Within r²SCAN+rVV10 with HSE06 band edges, C on As's site in chalcopyrite InAlAs2 [I-42d] (in the growth that favours it most) is found to have a formation energy with Fermi level at valence band top (charge 0) of 2.53 eV and a formation energy with Fermi level at valence band top (charge -1) of 2.57 eV.